DFT results

crystal & symmetry & case & theory & remark & result \\
\hline
ZrTiSnSe$_{6}$ & - & point defect $\mathrm{I_{Se}}$ (next to 2 Sn and 1 Ti) in a sheet, 5.56% I & r2SCAN meta-GGA & doubtful & E$_{vac}$ − E$_{F}$ 5.46 eV \\
pyrite-type NiS$_{2}$ (110) & Pa$\bar{3}$ & 3.9 Å film & revPBE & - & electron affinity (EA) 5.17 eV \\
Sb$_{4}$S$_{3}$Se$_{3}$ & Pmc2$_{1}$ & 2D sheet, 1 layer & PBE+D3(BJ) & doubtful & electron affinity (EA) 4.42 eV \\
CdI2-type PtSe$_{2}$ & - & 2D sheet, 2 layers & PBE+D3(BJ) & - & E$_{vac}$ − E$_{VBM}$ 4.79 eV \\